Computed values

## pyrite-type MgO$_2$, biaxially strained by -0.5% in the (001) plane
PBEsol+D3(BJ) results
strain energy E$_s$: 0.440 meV/atom
mean in-plane stress σ$_∥$ (positive = tensile): -1.534 GPa

## ordered In$_{0.75}$Al$_{0.25}$As (space group P3m1, trigonal)
DFT (PBEsol) results
lattice parameter a: 4.219 Å
unit-cell parameter c: 13.89 Å
density: 5.204 g/cm^3
mean nearest-neighbour (NN) spacing: 2.564 Å

## YGe$_3$ (space group Cmcm, orthorhombic), uniaxial strain ∥ [010]: +2%
CHGNet 0.3.0 (machine-learned potential) results
lowest optical phonon frequency at Γ (imaginary shown as negative): -81.13 cm^-1

## ordered Zn$_{0.25}$Mg$_{0.75}$S$_{0.75}$Se$_{0.25}$ (space group R3m, rhombohedral), biaxially strained by +1.5% in the (11$\bar{2}$0) plane
r2SCAN meta-GGA results
strain energy E$_s$: 3.386 meV/atom
mean in-plane stress σ$_∥$ (positive = tensile): 1.588 GPa

## SrGaB$_2$S$_2$O$_4$ (space group P$\bar{1}$, triclinic)
DFT (PBEsol) results
DOS within ~0.4 eV of E$_F$: 0.082 states/eV per atom
Hill-averaged shear modulus G$_H$: 41.08 GPa
Hill Young's modulus E$_H$: 105.9 GPa
largest normal-mode wavenumber at the simulation cell's Brillouin-zone center: 1383 cm^-1
ν (Hill average): 0.289
isotropic aggregate V$_P$: 6.074 km/s

## LiAgF2 (space group P63/mmc)
r2SCAN meta-GGA results
calculated lowest direct bandgap: 2.608 eV

## Y$_2$ZrAs$_3$ (space group I4/mmm, tetragonal)
r2SCAN meta-GGA results
average volume per atom: 23.0 A^3/atom

## CuGaCl$_4$ (space group I$\bar{4}$, tetragonal), +2% equibiaxial strain in (001), other strain components zero
DD-r²SCANH results
calculated energy gap: 5.69 eV

## SrLaO$_4$ (space group Cm, monoclinic), biaxially strained by +0.75% in the (100) plane
HSE06 hybrid DFT results
calculated energy gap: 0.00 eV

## Hf4SnS6Se4 (space group P3m1)
HSE06+D3(BJ) results
electron band mass: 0.51 m₀

## ScMoFe$_4$ (space group F$\bar{4}$3m, cubic)
DFT (PBEsol) results
c$_{44}$: 92.47 GPa
maximum local spin moment: 1.417 Bohr magnetons
ν (Hill average): 0.234
isotropic aggregate V$_P$: 5.398 km/s
isotropic aggregate V$_S$: 3.181 km/s
θ$_D$ from the mean sound velocity: 451.7 K

## Cu2YGaS4 (space group I-4)
MACE-MPA-0 (machine-learned potential) results
Hill-averaged shear modulus G$_H$: 11.25 GPa
Hill Young's modulus E$_H$: 31.79 GPa
c$_{11}$: 70.36 GPa
c$_{12}$: 54.53 GPa
c$_{13}$: 55.52 GPa
c$_{33}$: 81.50 GPa

## ordered Rb$_{0.5}$Cs$_{0.5}$CdAs (space group P$\bar{3}$m1, trigonal)
r2SCAN meta-GGA results
remark: without LO-TO splitting
maximum zone-center phonon frequency (no LO-TO splitting): 188 cm^-1

## NiRu$_3$Cu$_8$ (space group P$\bar{3}$m1, trigonal)
DFT (PBEsol) results
c$_{33}$: 347.9 GPa
c$_{44}$: 69.08 GPa
ν (Hill average): 0.321
isotropic aggregate V$_P$: 5.681 km/s
isotropic aggregate V$_S$: 2.915 km/s
θ$_D$ from the mean sound velocity: 426.0 K

## YInO$_2$S (space group P4mm, tetragonal)
SevenNet-l3i5+D3(BJ) (machine-learned potential) results
lowest optical phonon frequency at Γ (imaginary shown as negative): 103.4 cm^-1

## K$_2$CdSiS$_4$ (space group I$\bar{4}$2m, tetragonal)
SCAN results
formation energy per atom: -1.18 eV atom⁻¹

## PtNi$_2$Al$_3$ (space group P4/mmm, tetragonal)
DFT (PBEsol) results
DOS within ~0.2 eV of E$_F$: 0.387 states/eV per atom
Drude plasma energy ħω_p averaged over directions: 6.586 eV
Drude ħω_p (ab-plane component): 6.739 eV
Drude ħω_p (c-axis component): 6.268 eV
bulk resistivity × MFP, directional mean: 8.514 10⁻¹⁶ Ω m²
ρ$_{0λ}$ within the basal plane: 7.980 10⁻¹⁶ Ω m²

## Zr$_2$ZnN (space group R$\bar{3}$m, rhombohedral)
DFT (PBEsol) results
remark: without LO-TO splitting
maximum zone-center phonon frequency (no LO-TO splitting): 526 cm^-1

## Pb$_3$Se$_4$ (space group Pbam, orthorhombic)
r2SCAN meta-GGA results
formation energy per atom: -0.43 eV atom⁻¹

## BaSrO4 (space group Pmmn), 2 + 2 superlattice
DFT (PBEsol) results
hole effective mass (harmonic mean over directions): 0.994 m₀

## CoB (space group Cmcm, orthorhombic), applied [010]–[100] shear of +2.25%
optB88-vdW results
DOS within ~0.2 eV of E$_F$: 0.371 states/eV per atom
⟨v$_F$⟩: 3.068 10⁵ m/s
strain energy E$_s$: 1.792 meV/atom
τ$_{shear}$: 3.271 GPa

## In$_4$Al$_4$NAs$_7$ (space group R3m, rhombohedral), under an applied pressure of 3 GPa
HISS results
calculated lowest direct bandgap: 0.376 eV

## LiSr$_2$AgP$_2$ (space group P$\bar{6}$m2, hexagonal)
BEEF-vdW results
lowest optical phonon frequency at Γ (imaginary shown as negative): 28.33 cm^-1

## ZrSnPt$_3$Se$_{10}$ (space group P3m1, trigonal), under an applied pressure of 1.5 GPa
r²SCAN+D3(BJ) results
average volume per atom: 21.9 A^3/atom